Computed values

crystal	symmetry	system	functional	remark	result
NbMoN2	P3m1	-	PET-MAD-S 1.6 (machine-learned potential)	-	shear modulus (VRH average) 47.09 GPa; Hill-averaged Young's modulus 132.1 GPa; elastic constant C11 261.3 GPa; elastic constant C12 186.9 GPa; elastic constant C13 164.5 GPa; elastic constant C33 552.0 GPa
MgGeO2	P4mm	1.5 GPa	rev-vdW-DF2	doubtful	hole conductivity effective mass (directional harmonic mean) 1.814 m_e
Sr2HfSnO6	P4/mmm	at 5 GPa	r²SCAN	doubtful	hole conductivity effective mass (directional harmonic mean) 1.359 m_e
Ti2Pt2GeSi	P-4m2	+1.5% biaxial strain in the (001) plane	r²SCAN	-	E_strained − E_unstrained 5.039 meV/atom; average in-plane normal stress (+ tensile, − compressive) 3.125 GPa
SnSiO4	P21/c	8 GPa	rigid-ion Morse (force field)	-	mean atomic volume 9.8 Å³/atom
PbAl2TiO6	I-42m	at 20 GPa	GGA-PBE	-	relative change in volume ΔV/V0 -9.551 %
ZrSi3C2Ge2	P3m1	-	MACE-MPA-0 (machine-learned potential)	without LO-TO splitting	highest phonon wavenumber at q = 0 (without LO–TO splitting) 777 cm⁻¹
CdHfMoO6	P312	-	LAK	-	formation energy per atom -2.57 eV atom⁻¹
GaAl2BN4	Pm	-	GGA-PBE	-	CBM effective mass 0.33 m_e
WVS2Se2	P-6m2	uniaxial [1-100] strain of -1%	PBE+D3(BJ)	-	density of electronic states g(E) within roughly 0.2 eV on either side of the Fermi level 0.425 states/eV per atom; near-EF spin polarization -41.35 %; largest on-site spin moment 0.665 Bohr magnetons; E_strained − E_unstrained 1.095 meV/atom; uniaxial stress (+ tensile, − compressive) -1.929 GPa
Ti2SiGe	P-6m2	(11-20)-plane biaxial strain: +2%, cell clamped out of plane	LDA	doubtful	density of electronic states g(E) within roughly 0.2 eV on either side of the Fermi level 0.542 states/eV per atom
GeSb2SeTe3	-	freestanding sheet	HSE	doubtful	EA 4.88 eV